DFT results

Within r2SCAN+rVV10, ordered W0.75Mo0.25S0.75Se1.25 (Pm, monoclinic) is found to have a lattice constant a of 5.625 Å, a lattice constant b of 3.252 Å and a lattice constant c of 12.99 Å.